Calculated properties

[r²SCAN] orthorhombic Sr3Mo2N6 [Imm2] (remark: signs depend on the cell's orientation): piezoelectric strain coefficient (d15) = 12.1 pC/N, piezoelectric strain coefficient (d24) = 5.0 pC/N, piezoelectric strain coefficient (d31) = -65.3 pC/N, piezoelectric strain coefficient (d32) = -57.4 pC/N, piezoelectric strain coefficient (d33) = 214 pC/N
[r²SCAN+rVV10 and r²SCAN] monoclinic C4H4Li2O6 [Cc] (remark: signs depend on the cell's orientation): piezoelectric strain coefficient (d11) = 4.7 pC/N, piezoelectric strain coefficient (d12) = 1.0 pC/N, piezoelectric strain coefficient (d13) = -1.5 pC/N, piezoelectric strain coefficient (d15) = -2.3 pC/N, piezoelectric strain coefficient (d24) = -4.0 pC/N, piezoelectric strain coefficient (d26) = 5.2 pC/N